Simulation summary

## KCsBrI [P4mm], +2% biaxial strain parallel to (100)
DFT-PBEsol results
lowest optical phonon frequency at Γ (imaginary shown as negative): 24.12 cm-1
ε$_{∞}$ (isotropic average): 2.683
long-wavelength index of refraction (isotropic average): 1.638

## ZrHfS$_{2}$Se$_{2}$ [P$\bar{3}$m1], +2% [1$\bar{1}$00] uniaxial strain
PBE+D3(BJ) results
lowest optical phonon frequency at Γ (imaginary shown as negative): 28.09 cm-1

## NbTaK$_{2}$O$_{6}$ [P4/mmm], +4.5% [100] uniaxial strain
DFT (LDA) results
remark: doubtful
lowest optical phonon frequency at Γ (imaginary shown as negative): -328.6 cm-1

## BiAuPd$_{2}$ [Fm$\bar{3}$m]
PET-OMAD-S (machine-learned potential) results
lowest optical phonon frequency at Γ (imaginary shown as negative): 98.90 cm-1

## Pb$_{2}$InAgLi$_{4}$ [R$\bar{3}$m]
PET-OMat-S (machine-learned potential) results
lowest optical phonon frequency at Γ (imaginary shown as negative): 37.42 cm-1

## ordered HgSe$_{0.8}$Te$_{0.2}$ [I$\bar{4}$m2], +1% [001] uniaxial strain
MACE-MPA-0 (machine-learned potential) results
lowest optical phonon frequency at Γ (imaginary shown as negative): 20.23 cm-1

## PbCd$_{3}$S$_{3}$Se [P3m1]
PET-MAD-S 1.6 (machine-learned potential) results
lowest optical phonon frequency at Γ (imaginary shown as negative): -32.07 cm-1

## B6N5P [Cm]
MACE-MPA-0 (machine-learned potential) results
lowest optical phonon frequency at Γ (imaginary shown as negative): 290.5 cm-1

## ordered AuI$_{0.5}$Br$_{0.5}$ [I4$_{1}$md]
SevenNet-0+D3(BJ) (machine-learned potential) results
lowest optical phonon frequency at Γ (imaginary shown as negative): -28.38 cm-1

## GaInPSb [R3m], lattice fixed to that of InGaAsSb
PET-OMat-S (machine-learned potential) results
lowest optical phonon frequency at Γ (imaginary shown as negative): 50.28 cm-1

## HfZrSr$_{2}$O$_{6}$ [Pmm2]
SevenNet-0+D3(BJ) (machine-learned potential) results
lowest optical phonon frequency at Γ (imaginary shown as negative): 43.94 cm-1

## WS2, sheet, +2% biaxial strain in its plane
Stillinger-Weber (force field) results
lowest optical phonon frequency at Γ (imaginary shown as negative): 276.0 cm-1

## GeAs$_{2}$S$_{2}$Te$_{2}$ [Imm2]
PET-OMat-S (machine-learned potential) results
lowest optical phonon frequency at Γ (imaginary shown as negative): -162.9 cm-1

## ordered Ga$_{0.5}$Al$_{0.5}$P [P$\bar{4}$m2]
DFT (LDA) results
lowest optical phonon frequency at Γ (imaginary shown as negative): 118.5 cm-1
ε$_{∞}$ (isotropic average): 9.459

## NiSb2 [Pnnm], +1.6% biaxial strain in the (010) plane
DFT-r2SCAN results
lowest optical phonon frequency at Γ (imaginary shown as negative): 84.78 cm-1

## Sc2Te3, sheet
SevenNet-l3i5 (machine-learned potential) results
lowest optical phonon frequency at Γ (imaginary shown as negative): 39.46 cm-1

## bismuth niobate [P$\bar{4}$m2]
DFT-PBEsol results
lowest optical phonon frequency at Γ (imaginary shown as negative): -200.8 cm-1

## In2AlAs2Sb [P3m1], at 6 GPa
DFT-PBEsol results
lowest optical phonon frequency at Γ (imaginary shown as negative): 19.28 cm-1

## ordered AlSb$_{0.25}$As$_{0.75}$ [P$\bar{4}$3m]
DFT-PBE results
lowest optical phonon frequency at Γ (imaginary shown as negative): 83.05 cm-1
double refraction (n$_{e}$ − n$_{o}$): 0.000

## InHf$_{3}$N$_{4}$ [Pm$\bar{3}$m]
DFT-PBE results
lowest optical phonon frequency at Γ (imaginary shown as negative): 118.5 cm-1

## 1T-hafnium disulfide
PBE+D3(BJ) results
lowest optical phonon frequency at Γ (imaginary shown as negative): 152.7 cm-1

## cubic SrHfO3 [Pm-3m]
vdW-DF results
lowest optical phonon frequency at Γ (imaginary shown as negative): 38.78 cm-1

## ordered Ge$_{0.125}$Si$_{0.875}$ [P$\bar{4}$m2], (001)-plane biaxial strain: -3%, cell clamped out of plane
revPBE results
lowest optical phonon frequency at Γ (imaginary shown as negative): 97.15 cm-1

## In3ScO6 [R3], on the lattice of In3GaO6
DFT-PBE results
lowest optical phonon frequency at Γ (imaginary shown as negative): 133.1 cm-1
ε$_{∞}$ (isotropic average): 4.728
long-wavelength index of refraction (isotropic average): 2.175
double refraction (n$_{e}$ − n$_{o}$): -0.071